1. W self-diffusion along the coincidence interface of W(110) with Al-terminated α-Al2O3(0001), coincidence-site match of 11:4 surface cells, θ = 7.1°, Al2O3 strain 3%, -3.4%: DFT-PBEsol (remark: the same calculation in r2SCAN missed its lab check; an idealized interface; the cell's two interfaces act on each other across the thin layer) W vacancy migration energy along [-111] 2.67 eV, W vacancy migration energy along [1-12] 2.67 eV